When the band of the skeletal bend at CH bonded to two C and Hf (the 2nd highest in wavenumber of 3 such; one mode per cell) at the reacting site after the step O-H* + Hf(MeCp)2Me(OMe) → O-Hf(MeCp)Me(OMe)* + MeCpH on α-cristobalite SiO2(101) with a single-silanol density of 4.9 nm⁻² (1.6 nm² cell) is calculated with r2SCAN+rVV10 (remark: the product may have lower forms), the share of the named motion in the band is 72 %.